## Ag1 Pt6 Sb1 (space group Fm3̄m, cubic), lattice fixed to that of Pt₆CuSb
r2SCAN meta-GGA results
minimum optical phonon frequency ω_min at the Γ point (imaginary modes negative): 30.13 cm-1

## copper(III) fluoride (space group C2/m, monoclinic), -1.6% biaxial strain parallel to (001)
HSE06+D3(BJ) results
remark: without LO-TO splitting
maximum zone-center phonon frequency (no LO-TO splitting): 537 cm-1

## Cs2 F4 O2 Os1 (space group C2/m, monoclinic), uniaxial [001] strain of -1.2%
r2SCAN meta-GGA results
minimum optical phonon frequency ω_min at the Γ point (imaginary modes negative): 58.20 cm-1
⟨ε_∞⟩: 2.627
orientationally averaged refractive index in the long-wavelength limit: 1.621

## Ca2 In1 Mg3 Zn6 (space group I4mm, tetragonal)
DFT (PBEsol) results
remark: doubtful: the cell and its end members may not have kept one structure
ΔH_mix relative to CaMg₂Zn₃ (P4/mmm) and CaIn₂Zn₃ (P4/mmm): -4.938 meV atom⁻¹

## Al5 As3 N2 (space group I4̄m2, tetragonal)
r2SCAN meta-GGA results
volume: 16.8 A^3/atom

## Co2 Cu1 Ti3 (space group P4/mmm, tetragonal), +1.5% biaxial strain parallel to (001)
rMS-RPBEl results
density of states N(E) averaged over approximately E_F ± 0.2 eV: 0.681 states/eV per atom
spin polarisation of the electronic states near the Fermi level: 34.54 %
largest on-site spin moment: 1.362 μ_B

## double perovskite strontium aluminum tantalate
PET-OMat-S+D3(BJ) (machine-learned potential) results
volume: 11.9 A^3/atom

## Hf3ScTi4As4 (space group I4mm), on the lattice of Hf3ScTi4P4
r²SCAN+SOC results
density of states N(E) averaged over approximately E_F ± 0.4 eV: 0.498 states/eV per atom

## Ag1 In2 P1 Se2 (space group I4̄m2, tetragonal)
DFT (PBEsol) results
remark: without LO-TO splitting
maximum zone-center phonon frequency (no LO-TO splitting): 306 cm-1

## Al1 Ta1 V1 (space group Imma, orthorhombic)
PBEsol+DMFT results
largest persistent d-electron local moment in the paramagnet: 0.231 μ_B
maximum equal-time d-shell moment: 1.881 μ_B
m*/m_band: 1.162

## Z-phase TaCrN (space group P4/nmm)
r2SCAN meta-GGA results
length of lattice vector a: 2.993 Å
lattice constant c: 7.383 Å
density ρ: 12.40 g/cm³
nearest-neighbor distance averaged over all atoms: 2.100 Å
mean Cr NN distance: 2.077 Å

## Ba1 Ni2 O7 Pb2 (space group I4/mmm, tetragonal), lattice fixed to that of BaNi₂Sn₂O₇
SevenNet-0 (machine-learned potential) results
remark: without LO-TO splitting
maximum zone-center phonon frequency (no LO-TO splitting): 640 cm-1

## Au4 S1 Se1 Te2 (space group Cm, monoclinic)
DFT (PBEsol) results
compression modulus: 49 GPa

## Ta3RuCd2 (space group P4/mmm)
HSE06 hybrid DFT results
calculated band gap: 0.00 eV

## Mg2 N3 Ta1 (space group Cmc2₁, orthorhombic)
OFR2 results
calculated band gap: 2.99 eV

## Al1 Cu1 Ni2 (space group Pmmm, orthorhombic)
r2SCAN meta-GGA results
electron-phonon resistivity at 300 K: 5.7 μΩ·cm